r2SCAN predicts that Heusler SnTiFe$_{2}$ [Fm$\bar{3}$m, No. 225] has a K/G of 1.78, a longitudinal wave speed c$_{L}$ of 5.38 km/s, a v$_{t}$ of 3.05 km/s, an average acoustic velocity of 3.39 km/s, a characteristic Debye temperature Θ of 415 K and an amorphous limit of the lattice thermal conductivity of 1.1 W/m·K.
r²SCAN+rVV10 predicts that C$_{12}$H$_{15}$N$_{3}$S$_{2}$ [Cc, No. 9] has a K/G of 2.03, a longitudinal wave speed c$_{L}$ of 3.67 km/s, a v$_{t}$ of 2.00 km/s, an average acoustic velocity of 2.23 km/s, a characteristic Debye temperature Θ of 313 K and an amorphous limit of the lattice thermal conductivity of 0.95 W/m·K.